Crystal  Case  Functional  Remark  Distance from the attacked La to the leaving O [Å]  Distance from the attacked La to the molecule's O [Å]  Distance from the molecule's O to the transferred H [Å]  Distance from the leaving O to the transferred H [Å]
amorphous-phase La2O3  reaction La-O + CH3OH → La-OCH3 + H-O of one molecule with one La-O bond, at one 2.37 Å bond picked for a low transition state, with the attacked La bonded to 5 O, and the leaving O to 4 La at angles of 103°, 112° and 139° to the bond, in the product  r²SCAN+rVV10  a learned potential made the glass; other bonds change too; the molecule falls apart with no barrier; the attacked bond doesn't fully break  2.55  2.71  1.56  1.02